Computed values

compound & system & theory & remark & result \\
\hline
low-density a-InGaZnO$_4$ model with ρ = 4.75 g·cm⁻³ & Zn atom (bonded to 3 O and 1 H; to 4 O without the defect; 1.68 Å from the defect) at interstitial H (charge -1; as H on metal; nearest metals Zn at 1.6 Å, Zn at 1.7 Å, Ga at 3.7 Å, In at 3.8 Å and Zn at 3.9 Å) & LAK on r²SCAN geometries & such values missed their lab check; a learned potential made the glass; usually not the lowest form at this charge; includes a lasting rearrangement of the glass & nuclear quadrupole coupling constant C_Q of ⁶⁷Zn 12.9 MHz \\
amorphous indium zinc oxide with an atomic In:Zn ratio of 1:3 & Zn atom (bonded to 4 O; to 3 O without the defect; 3.89 Å from the defect) at an O vacancy holding two H (charge +2; as one H on metal and a hydroxyl; the missing O was bonded to 2 In and 2 Zn; nearest metals Zn at 1.8 Å, Zn at 2.3 Å, In at 2.5 Å, In at 2.6 Å and Zn at 2.8 Å) & r²SCAN & such values missed their lab check; a learned potential made the glass & nuclear quadrupole coupling constant C_Q of ⁶⁷Zn 46.7 MHz; quadrupolar asymmetry 0.18 \\